First-principles data

Calculations on Ca3InP3 in Pnma with r2SCAN meta-GGA yield an electron Fröhlich coupling constant of 0.926, an Eb (electron polaron) of 31 meV, an effective mass of the electron polaron of 0.43 m_0, a dimensionless Fröhlich hole–phonon coupling constant of 0.998, a polaron binding energy for holes of 34 meV and a polaron mass for holes of 0.55 m_0.

Calculations on AuPS2 in Pm with r2SCAN+rVV10 and r2SCAN yield an electron Fröhlich coupling constant of 0.256, an Eb (electron polaron) of 11 meV, an effective mass of the electron polaron of 0.37 m_0, a dimensionless Fröhlich hole–phonon coupling constant of 0.423, a polaron binding energy for holes of 19 meV and a polaron mass for holes of 1.0 m_0.

With r2SCAN meta-GGA, we obtain for pyrite-type MgSe2 in Pa-3 an electron Fröhlich coupling constant of 0.927, an Eb (electron polaron) of 34 meV, an effective mass of the electron polaron of 0.82 m_0, a dimensionless Fröhlich hole–phonon coupling constant of 1.16, a polaron binding energy for holes of 42 meV and a polaron mass for holes of 1.1 m_0.

Calculations on monoclinic lanthanum zinc nickel oxide (La₂ZnNiO₆) in C2/m with r2SCAN+U yield an electron Fröhlich coupling constant of 1.40, an Eb (electron polaron) of 70 meV, an effective mass of the electron polaron of 1.2 m_0, a dimensionless Fröhlich hole–phonon coupling constant of 1.69, a polaron binding energy for holes of 85 meV and an effective longitudinal optical phonon frequency of 49 meV.

Calculations on alpha-Na₂MoO₄ with r2SCAN meta-GGA yield an electron Fröhlich coupling constant of 8.34, a dimensionless Fröhlich hole–phonon coupling constant of 8.02 and an effective longitudinal optical phonon frequency of 54 meV.

With r2SCAN meta-GGA, we obtain for hexagonal Ge3 Nb1 O9 Rb1 in P-6c2 an electron Fröhlich coupling constant of 4.07, an Eb (electron polaron) of 277 meV, a dimensionless Fröhlich hole–phonon coupling constant of 7.26 and an effective longitudinal optical phonon frequency of 65 meV.

Calculations on orthorhombic strontium magnesium hafnium sulfide (Sr₂MgHfS₅) in Cmc2₁ with r2SCAN meta-GGA yield an electron Fröhlich coupling constant of 2.56, an Eb (electron polaron) of 82 meV, an effective mass of the electron polaron of 1.2 m_0, a dimensionless Fröhlich hole–phonon coupling constant of 2.83, a polaron binding energy for holes of 91 meV and a polaron mass for holes of 1.7 m_0.

Calculations on GeAs2O7 in P-1 with r2SCAN meta-GGA yield an electron Fröhlich coupling constant of 1.75, an Eb (electron polaron) of 127 meV, an effective mass of the electron polaron of 0.63 m_0, a dimensionless Fröhlich hole–phonon coupling constant of 6.31 and an effective longitudinal optical phonon frequency of 71 meV.

With r2SCAN meta-GGA, we obtain for tetragonal tantalum rhodium gallium antimonide (Ta₂Rh₂GaSb) in I-42d an electron Fröhlich coupling constant of 0.199, an Eb (electron polaron) of 6.3 meV, an effective mass of the electron polaron of 0.32 m_0, a dimensionless Fröhlich hole–phonon coupling constant of 0.286, a polaron binding energy for holes of 9.0 meV and a polaron mass for holes of 0.68 m_0.

With r2SCAN meta-GGA, we obtain for Li4Ca2MgSi2N6 in C2/m an electron Fröhlich coupling constant of 2.77, an Eb (electron polaron) of 154 meV, an effective mass of the electron polaron of 1.6 m_0 and an effective longitudinal optical phonon frequency of 54 meV.

Calculations on 6R-PbI2 in R-3m with r2SCAN+rVV10 and r2SCAN yield an electron Fröhlich coupling constant of 2.27, an Eb (electron polaron) of 30 meV, an effective mass of the electron polaron of 0.65 m_0, a dimensionless Fröhlich hole–phonon coupling constant of 3.68, a polaron binding energy for holes of 51 meV and a polaron mass for holes of 2.4 m_0.

Calculations on tetragonal Al2 Ge1 Se1 in I-42d with r2SCAN meta-GGA yield an electron Fröhlich coupling constant of 0.328, an Eb (electron polaron) of 13 meV, an effective mass of the electron polaron of 0.46 m_0, a dimensionless Fröhlich hole–phonon coupling constant of 0.399, a polaron binding energy for holes of 16 meV and a polaron mass for holes of 0.59 m_0.